Within LAK, the Be2P2Sr(1 0 1) surface (I4/mmm, no. 139) (10.5 Å slab) (remark: doubtful: it includes the strain energy of another functional's geometry) is found to have a surface energy σ of 0.70 J m-2. Within PBEsol, the KO(1 1 0) surface (Cmce, no. 64) (7.2 Å slab) is found to have a surface energy σ of 0.37 J m-2. the Ta5Ti(0 1 0) surface (P21/m, no. 11) (9.2 Å slab) was studied in r2SCAN, where its surface energy σ equals 2.44 J m-2. Within PBEsol, the GeHgTe4Tl2(1 0 0) surface (I-42m, no. 121) (12.5 Å slab) is found to have a surface energy σ of 0.19 J m-2. Within HSE06, the AgScZn2(1 1 0) surface (Fm-3m, no. 225) (4.5 Å slab) (remark: doubtful: it includes the strain energy of another functional's geometry) is found to have a surface energy σ of 1.07 J m-2. The (110) surface of La2AuGe (P4/mmm) (10.3 Å film) was studied in MACE-MPA-0 (machine-learned potential), where its surface energy σ equals 0.64 J m-2. the In5SrY4(1 0 1) surface (P4/mmm, no. 123) (11.1 Å slab) was studied in PBEsol, where its surface energy σ equals 1.14 J m-2. Within PBEsol, the (100) surface of KTlS (P21/m) (22.2 Å film) is found to have a surface energy σ of 0.19 J m-2.